[DFT (r2SCAN)] Zn2Pt3W [P4/mmm, tetragonal]: resistivity times mean free path along worst axis = 11.4 ×10⁻¹⁶ Ω m²
[DFT (r2SCAN)] W3Nb2 [I4/mmm, tetragonal]: resistivity times mean free path along worst axis = 10.8 ×10⁻¹⁶ Ω m²